Simulation summary

| Crystal | System | Functional | Remark | Result |
|---|---|---|---|---|
| otherwise H-passivated Si(110) surface | reaction GeH4(g) → GeH3* + H* (dissociative adsorption) at two top atoms that surface each other across a trough (bare Si and bare Si), in-plane supercell area 1.25 nm² | r2SCAN+rVV10 | not checked against measurements | E_ads before reaction (negative = bound) -0.10 eV; energy change on going from the separated reactants to the product -2.49 eV |
| alpha-cristobalite SiO₂ (101) surface, single silanol coverage 4.9 /nm² | reaction O-SiH3* + H2O2 → O-SiH2(OOH)* + H2 (co-reactant's ligand exchange; following O-H* + SiH3(NiPr2) → O-SiH3* + HNiPr2; the grafted Si is bonded to one O of the surface), in-plane supercell area 1.63 nm² | HSE06-D3(BJ)//r2SCAN+rVV10 | not checked against measurements | E_ads before reaction (negative = bound) -0.70 eV; reaction energy from separated reactants to separated products -0.90 eV; E(separated products, best site found) − E(separated reactants) -1.14 eV; energy of the adsorbed products relative to the separated reactants, before desorption -1.01 eV; energy cost of desorbing the gaseous product from the surface 0.10 eV |